Formula; Case; Functional; Remark; Result
wurtzite-type GaN with calcium substituted on 8.33% and zirconium on 8.33% of the cation sites; zero pressure, one Ga40Ca4Zr4N48 SQS, single-domain state; LDA; not checked against measurements; "piezoelectric modulus e33 1.20 C/m2; piezoelectric modulus e31 -0.51 C/m2; piezoelectric modulus e15 -0.35 C/m2; effective piezoelectric stress coefficient e31,f of a clamped film -0.97 C/m2"
wurtzite Al0.67Sc0.33N containing 4.17 at.% boron relative to total cations; zero pressure, one Al30Sc16B2N48 SQS, single-domain state; PBEsol; not checked against measurements; "piezoelectric modulus e33 3.00 C/m2; piezoelectric modulus e31 -0.81 C/m2; piezoelectric modulus e15 -0.23 C/m2; effective piezoelectric stress coefficient e31,f of a clamped film -2.97 C/m2"
Er-substituted polar orthorhombic HfO2 with Er on 12.5% of cation sites and 3.12% of the O sites vacant to compensate it; stress-free, one Hf28Er4O62 SQS, monodomain, 1 = long axis, 3 = polarization direction with fluorite as the nonpolar reference; HSE06; not checked against measurements; "piezoelectric modulus e33 -0.59 C/m2; piezoelectric modulus e31 -0.46 C/m2; piezoelectric modulus e32 -0.96 C/m2; piezoelectric modulus e15 0.11 C/m2; piezoelectric modulus e24 0.58 C/m2"
wurtzite BeO containing 4.17 at.% zinc relative to total cations; zero pressure, one Be46Zn2O48 SQS, single-domain state; r²SCAN+rVV10; not checked against measurements; "piezoelectric modulus e33 0.34 C/m2; piezoelectric modulus e31 -0.21 C/m2; piezoelectric modulus e15 -0.08 C/m2; effective piezoelectric stress coefficient e31,f of a clamped film -0.27 C/m2"
Ga-substituted polar orthorhombic Hf0.5Zr0.5O2 with Ga on 6.25% of cation sites and 1.56% of the O sites vacant to compensate it; one Hf15Zr15Ga2O63 quasi-random supercell as a single-domain (001) film, equibiaxial strain of +2%, Voigt axes set with 1 on the long axis and 3 on the polarization vector counted from the fluorite structure; PBEsol; not checked against measurements; "piezoelectric modulus e33 -1.80 C/m2; piezoelectric modulus e31 -2.67 C/m2; piezoelectric modulus e32 -1.75 C/m2; piezoelectric modulus e15 -0.56 C/m2; piezoelectric modulus e24 0.72 C/m2"
wurtzite GaN with Gd on 33.3% of the cation sites; (0001) film at -2% biaxial strain, one quasi-random Ga32Gd16N48 cell, single domain; LDA; not checked against measurements; "piezoelectric modulus e33 1.06 C/m2; piezoelectric modulus e31 -0.78 C/m2; piezoelectric modulus e15 -0.58 C/m2; effective piezoelectric stress coefficient e31,f of a clamped film -1.31 C/m2"
Er-substituted polar orthorhombic HfO2 with Er on 6.25% of cation sites and 1.56% of the O sites vacant to compensate it; one Hf30Er2O63 quasi-random supercell as a single-domain (001) film, equibiaxial strain of -2%, Voigt axes set with 1 on the long axis and 3 on the polarization vector counted from the fluorite structure; PBEsol; not checked against measurements; "piezoelectric modulus e33 -0.73 C/m2; piezoelectric modulus e31 -0.65 C/m2; piezoelectric modulus e32 -1.38 C/m2; piezoelectric modulus e15 0.02 C/m2; piezoelectric modulus e24 0.79 C/m2"
polar orthorhombic (Pca2_1) ZrO2, La on 12.5% of cation sites, Si on 6.25% of cation sites, compensating O vacancies on 3.12% of O sites; stress-free, one Zr26La4Si2O62 SQS, monodomain, 1 = long axis, 3 = polarization direction with fluorite as the nonpolar reference; r²SCAN+rVV10; "not checked against measurements; the polar phase is strongly distorted; functionals disagree widely"; piezoelectric modulus e33 -1.12 C/m2
wurtzite-type AlN with magnesium substituted on 16.7% and tantalum on 8.33% of the cation sites; (0001) thin film under -1% biaxial strain, one quasirandom Al36Mg8Ta4N48 supercell, monodomain state; r²SCAN+rVV10; not checked against measurements; "piezoelectric modulus e33 1.57 C/m2; piezoelectric modulus e31 -0.62 C/m2; piezoelectric modulus e15 -0.35 C/m2; effective piezoelectric stress coefficient e31,f of a clamped film -1.20 C/m2"
wurtzite ZnO containing 25 at.% calcium relative to total cations; (0001) thin film under 0% biaxial strain, one quasirandom Zn36Ca12O48 supercell, monodomain state; PBEsol; not checked against measurements; "piezoelectric modulus e33 1.71 C/m2; piezoelectric modulus e31 -0.61 C/m2; piezoelectric modulus e15 -0.42 C/m2; effective piezoelectric stress coefficient e31,f of a clamped film -1.86 C/m2"
HfO2:Ce (Pca2₁, Ce on 37.5% of cation sites); stress-free, one Hf20Ce12O64 SQS, monodomain, 1 = long axis, 3 = polarization direction with fluorite as the nonpolar reference; r2SCAN; "not checked against measurements; the polar phase is strongly distorted; functionals disagree widely"; piezoelectric modulus e33 -0.09 C/m2
scandium-doped wurtzite AlN (16.7% of cation sites) with dopants filling consecutive basal planes in turn; Al40Sc8N48 supercell, cell relaxed to zero stress, no domain walls; r²SCAN+rVV10; -; "piezoelectric modulus e33 1.55 C/m2; piezoelectric modulus e31 -0.55 C/m2; piezoelectric modulus e15 -0.36 C/m2; effective piezoelectric stress coefficient e31,f of a clamped film -1.14 C/m2"